{"formula": "bare (110)-oriented tungsten surface", "case": "surface W atom (bonded to 10 W, and to C of the adsorbate; level with the adsorbate-free surface's top heavy atom; one of 2 alike) beside reacted InMe3 (split into CH3In (on W) and 2 × CH3 (on W)), at a coverage of 0.88/nm²", "xc": "r²SCAN on r²SCAN+rVV10 geometries", "remark": "other products may be lower", "ground-state Bader charge of W [e]": 0.20, "Bader charge on core-ionised W, counting the hole's positive charge [e]": -0.39}